Calculated properties

gas-phase reaction AlFCl2 → AlCl2 + F
functional: a collision-limit estimate on ωB97M(2)//PBE0-D3(BJ)
remark: not checked against measurements
log10 of an upper bound on the high-pressure rate constant in s⁻¹ (200 °C): -52.9
log10 of an upper bound on the high-pressure rate constant in s⁻¹ (300 °C): -40.7
log10 of an upper bound on the high-pressure rate constant in s⁻¹ (400 °C): -32.1

gas-phase reaction Al(GeH3)Cl2 → AlCl2 + GeH3
functional: a collision-limit estimate on ωB97M(2)//PBE0-D3(BJ)
remark: not checked against measurements
log10 of an upper bound on the high-pressure rate constant in s⁻¹ (200 °C): -14.8
log10 of an upper bound on the high-pressure rate constant in s⁻¹ (300 °C): -9.2
log10 of an upper bound on the high-pressure rate constant in s⁻¹ (400 °C): -5.3

gas-phase reaction Bi(iBu)Cl2 → BiCl2 + iBu
functional: a collision-limit estimate on ωB97M(2)//PBE0-D3(BJ)
remark: not checked against measurements
log10 of an upper bound on the high-pressure rate constant in s⁻¹ (200 °C): -3.8
log10 of an upper bound on the high-pressure rate constant in s⁻¹ (300 °C): 0.4
log10 of an upper bound on the high-pressure rate constant in s⁻¹ (400 °C): 3.3

gas-phase reaction HfH(NMe2)3 → Hf(NMe2)3 + H
functional: a collision-limit estimate on PBE0-D3(BJ)
remark: not checked against measurements
log10 of an upper bound on the high-pressure rate constant in s⁻¹ (200 °C): -19.9
log10 of an upper bound on the high-pressure rate constant in s⁻¹ (300 °C): -13.5
log10 of an upper bound on the high-pressure rate constant in s⁻¹ (400 °C): -9.0

gas-phase reaction Ca(OMe)2 → Ca(OMe) + OMe
functional: a collision-limit estimate on r²SCAN-D4//PBE0-D3(BJ)
remark: not checked against measurements
log10 of an upper bound on the high-pressure rate constant in s⁻¹ (200 °C): -24.3
log10 of an upper bound on the high-pressure rate constant in s⁻¹ (300 °C): -16.9
log10 of an upper bound on the high-pressure rate constant in s⁻¹ (400 °C): -11.8

the gas-phase reaction CuEt → Cu + Et
functional: a collision-limit estimate on r²SCAN-D4//PBE0-D3(BJ)
remark: not checked against measurements
log10 of an upper bound on the high-pressure rate constant in s⁻¹ (200 °C): -7.4
log10 of an upper bound on the high-pressure rate constant in s⁻¹ (300 °C): -3.2
log10 of an upper bound on the high-pressure rate constant in s⁻¹ (400 °C): -0.2

gas-phase reaction GeH3I → GeH2I + H
functional: a collision-limit estimate on r²SCAN-D4//PBE0-D3(BJ)
remark: not checked against measurements
log10 of an upper bound on the high-pressure rate constant in s⁻¹ (200 °C): -18.8
log10 of an upper bound on the high-pressure rate constant in s⁻¹ (300 °C): -12.5
log10 of an upper bound on the high-pressure rate constant in s⁻¹ (400 °C): -8.0

gas-phase reaction [HfPh4]2 → 2 HfPh4
functional: a collision-limit estimate on PBE0-D3(BJ)
remark: not checked against measurements; at the collision or kT/h limit
log10 of an upper bound on the high-pressure rate constant in s⁻¹ (200 °C): 13.0
log10 of an upper bound on the high-pressure rate constant in s⁻¹ (300 °C): 13.1

gas-phase reaction Ag(iPrCp) → Ag + iPrCp
functional: a collision-limit estimate on PBE0-D3(BJ)
remark: not checked against measurements
log10 of an upper bound on the high-pressure rate constant in s⁻¹ (200 °C): 1.9
log10 of an upper bound on the high-pressure rate constant in s⁻¹ (300 °C): 4.5
log10 of an upper bound on the high-pressure rate constant in s⁻¹ (400 °C): 6.4

gas-phase reaction MgCpF → MgCp + F
functional: a collision-limit estimate on CCSD(T)//PBE0-D3(BJ)
remark: not checked against measurements
log10 of an upper bound on the high-pressure rate constant in s⁻¹ (200 °C): -48.3
log10 of an upper bound on the high-pressure rate constant in s⁻¹ (300 °C): -37.0
log10 of an upper bound on the high-pressure rate constant in s⁻¹ (400 °C): -29.0

gas-phase reaction GaMe2(OEt) → GaMe(OEt) + Me
functional: a collision-limit estimate on PBE0-D3(BJ)
remark: not checked against measurements
log10 of an upper bound on the high-pressure rate constant in s⁻¹ (200 °C): -14.9
log10 of an upper bound on the high-pressure rate constant in s⁻¹ (300 °C): -9.1
log10 of an upper bound on the high-pressure rate constant in s⁻¹ (400 °C): -5.0

gas-phase reaction Zr(OMe)4(OH2) → Zr(OMe)4 + H2O
functional: a collision-limit estimate on ωB97M-V//PBE0-D3(BJ)
remark: not checked against measurements
log10 of an upper bound on the high-pressure rate constant in s⁻¹ (200 °C): 12.1
log10 of an upper bound on the high-pressure rate constant in s⁻¹ (300 °C): 12.8